At the rev-vdW-DF2//r2SCAN+rVV10 level, the etch step (*N)2(*NH)HfF + HF(g) → (*N)2HfF2···*NH2 (HF adding across the Hf-N back bond (to *NH); Hf in place of the reacting Si atom; the site also has a dative bond to *NH) on (0001) face of beta-Si3N4 carrying 6.0 NH2 and 6.0 NH groups per square nanometer (1.50 nm² cell) (remark: not checked against measurements) shows a reactant adsorption energy (negative if bound) of -0.75 eV and a relative energy of the product (separated reactants = 0) of -1.53 eV.
At the RPBE//r2SCAN+rVV10 level, the etch step (*Si)2(*SiH)Si• + BCl3(g) → (*Si)2(*SiH)SiCl + BCl2(g) (the dangling bond taking Cl from BCl3) on Si(100)-(2×1), with one H on each dimer atom (1.18 nm² cell) (remark: not checked against measurements) shows a reactant adsorption energy (negative if bound) of 0.28 eV, an E(separated products) − E(separated reactants) of 0.92 eV, an energy of reaction from infinitely separated reactants to surface-bound products prior to desorption of 1.06 eV and an energy required to desorb the volatile reaction product of -0.14 eV.
At the r2SCAN+rVV10 level, the reaction Ga(C2H5)3(g) → Ga(C2H5)2* + C2H5* (dissociative adsorption; Ga(C2H5)2 goes to the P atom and C2H5 to the In atom) at two top atoms that face each other across a trough (bare In and bare P) on clean InP(110) (1.47 nm² cell) (remark: not checked against measurements) shows an adsorption energy before reaction (negative if bound) of -1.55 eV and a product energy referenced to the separated reactants of -1.50 eV.
According to HSE06-D3(BJ)//r2SCAN+rVV10, the ligand transfer F* + SiF2Cl2 → Cl* + SiF3Cl, which hands Cl to a top Hf atom (originally bonded to 5 F and 3 O) on fluorinated monoclinic HfO2(-111), with 18.3 F per nm² (1.31 nm² cell) (remark: not checked against measurements; the starting site has a lower form; the surface is metastable, as it has a lower form) has an adsorption energy before reaction (negative if bound) of -0.59 eV, an energy change from the separated reactants to the products as adsorbed, desorption not included of -0.16 eV and a reaction energy ΔE = E(separated products) − E(separated reactants), lowest-energy surface structure found of -0.20 eV.
According to rev-vdW-DF2//r2SCAN+rVV10, the etch step (*O)2SiF2 + HF(g) → (*O)SiF3 + *OH (HF breaking the Si-O back bond; once the site has reacted with 2 HF) on α-quartz SiO2(0001) (bare, siloxane-bridged surface, no silanols) (1.44 nm² cell) (remark: not checked against measurements) has a reactant adsorption energy (negative if bound) of -0.23 eV, a relative energy of the product (separated reactants = 0) of -0.31 eV and a net energy change from non-interacting reactants to product at the preferred site among those tested of -0.55 eV.
According to HSE06-D3(BJ)//r2SCAN+rVV10, the reaction N-AlCl2* + NH2 → N-AlCl(NH2)* + Cl (ligand's substitution by a radical; following N-H* + AlCl3 → N-AlCl2* + HCl; the grafted Al is bonded to one N and two NH2 of the surface) on AlN(10-10), with one NH2 on each top Al and one H on each top N (0.93 nm² cell) (remark: not checked against measurements) has a reactant adsorption energy (negative if bound) of -0.24 eV, an E(separated products) − E(separated reactants) of 0.81 eV, a net energy change for adsorption plus surface reaction, starting from separated reactants and excluding product desorption of -0.49 eV and a ΔE for desorption of the volatile product of 1.30 eV.
At the RPBE//r2SCAN+rVV10 level, the etch step Cl2(g) → Cl (on a further Br) + Cl (on a further Ge), with the surface's Ge-Br parted, which frees BrCl (the first reaction of Cl2 near the Ge-Ge back bond of (*Ge)3GeBr) on Ge(111):Br with one Br per top Ge (1.25 nm² cell) (remark: not checked against measurements) shows an adsorption energy before reaction (negative if bound) of 0.08 eV and an energy of reaction, separated reactants to product of -0.30 eV.
At the ωB97M-V//r2SCAN+rVV10 with a CCSD(T) cluster correction level, the reaction GeH4(g) + Cl* → GeH3* + HCl(g) (exchange with a surface group; the two bonds swap partners) at a surface Sn atom next to Ge on Cl/Ge(001)-(2×1) (2.56 nm² cell) (remark: not checked against measurements) shows an adsorption energy before reaction (negative if bound) of -0.22 eV, an energy of reaction between isolated reactants and isolated products of -0.09 eV, an E_rxn with the gaseous product still adsorbed, relative to the separated reactants of -0.20 eV and an energy cost of desorbing the gaseous product from the surface of 0.11 eV.